Calculated properties

Al1 Fe4 In5 Mn2 [I4/mmm] | DFT (LDA) (remark: doubtful: it includes the strain energy of another functional's geometry) | energy of formation 0.2 eV/atom
Ge2 Mo1 Ni2 Pd1 [P4mm] | AM05 (remark: doubtful: it includes the strain energy of another functional's geometry) | energy of formation -0.3 eV/atom
CaZnOS [P63mc] | hybrid DFT (HSE06) | energy of formation -2.0 eV/atom
O1 Pt1 Sc3 [Pm3̄m] | DFT (LDA) | energy of formation -1.9 eV/atom
Ga1 La2 Pt1 [Amm2] | vdW-DF-cx (remark: doubtful: it includes the strain energy of another functional's geometry) | energy of formation -0.8 eV/atom
YTaN2O [Ima2] | SevenNet-0 (machine-learned potential) | energy of formation -2.0 eV/atom
NaRhF6 [R-3] | WC | energy of formation -1.9 eV/atom
ZrAg5Ga [P4/mmm] | hybrid DFT (HSE06) | energy of formation 0.2 eV/atom
In1 Rh3 Zn2 [P4/mmm] | PET-OMat-S (machine-learned potential) | energy of formation -0.4 eV/atom
Al1 Cu1 S1 Se1 [Cc] | DFT (LDA) | energy of formation -0.8 eV/atom
Ti3ZnO [P63/mmc] | hybrid DFT (HSE06) | energy of formation -1.1 eV/atom
Au2 Mg1 Sr1 Zn2 [P3̄m1] | hybrid DFT (HSE06) (remark: doubtful: it includes the strain energy of another functional's geometry) | energy of formation -0.5 eV/atom